Computed values

Q: What does r2SCAN+rVV10 give for a Si atom (in Br3Si; bonded to 3 Br, and to 3 Cu of the surface) of reacted SiBr4 (split into Br3Si (on Cu) and Br (on Cu)) on bare Cu(111) (coverage 1.14 per nm²) (remark: other products may be lower)?
A: The shortest bond length Si-Br is 2.25 Å, the longest bond length Si-Br is 2.36 Å, the shortest bond length Si-Cu (to the surface) is 2.36 Å, the longest bond length Si-Cu (to the surface) is 2.57 Å and the height above the adsorbate-free surface's top heavy atom is 2.0 Å.